First-principles data

anatase TiO2 with 1 Nd for Ti and 1 Ta for Ti in 16 formula units, lowest arrangement found, stress-free by HSE06 on r2SCAN+rVV10 geometries (remark: the same calculation in r2SCAN+rVV10 missed its lab check; the rutile cell is partly reconstructed; the rutile cell can't hold a distortion that may lower it; the frozen 4f shell biases this method; these methods wrongly put other TiO2 phases below rutile) => relative energy (rutile = 0) -90.2 meV per formula unit
anatase cell of 16 TiO2 units with 1 Sr and 2 Ta occupying Ti positions, most stable configuration found, fully relaxed cell by DFT-LDA (remark: the same calculation in r2SCAN+rVV10 missed its lab check; the rutile cell can't hold a distortion that may lower it; these methods wrongly put other TiO2 phases below rutile) => relative energy (rutile = 0) -28.9 meV per formula unit
anatase TiO2 with 1 Y for Ti and 1 Cl for O in 16 formula units, lowest arrangement found, stress-free by DFT-LDA (remark: the same calculation in r2SCAN+rVV10 missed its lab check; the rutile cell can't hold a distortion that may lower it; these methods wrongly put other TiO2 phases below rutile) => relative energy (rutile = 0) 2.5 meV per formula unit
alpha-PbO2-type polymorph of TiO2 with 2 scandium and 1 tungsten co-substituted for titanium in every 16 formula units, most stable configuration found, fully relaxed cell by r2SCAN+rVV10 (remark: this method missed its lab check; the rutile cell can't hold a distortion that may lower it; these methods wrongly put other TiO2 phases below rutile; the α-PbO2-type cell's phonons weren't tested) => relative energy (rutile = 0) -34.8 meV per formula unit